Simulation summary

SiSe$_2$ (#122), +3.6% (001) biaxial strain; r²SCAN; total energy per atom referenced to zero strain: 4.444 meV atom⁻¹; average in-plane stress (σ$_{xx}$ + σ$_{yy}$)/2 (tensile > 0): 0.785 GPa
Rb2YScSe4 (P2/m), +1.2% uniaxial strain along [001]; AM05; total energy per atom referenced to zero strain: 0.707 meV atom⁻¹; uniaxial stress σ (positive in tension): 0.755 GPa
B$_3$P$_2$Sb (#44), +3.6% [100] uniaxial strain; PET-OMat-S (machine-learned potential); total energy per atom referenced to zero strain: 13.89 meV atom⁻¹; uniaxial stress σ (positive in tension): 8.820 GPa
Cu$_2$Bi$_2$O$_2$SSe (#99), +2.4% [001] uniaxial strain; r2SCAN+D4; total energy per atom referenced to zero strain: 2.053 meV atom⁻¹; uniaxial stress σ (positive in tension): 1.806 GPa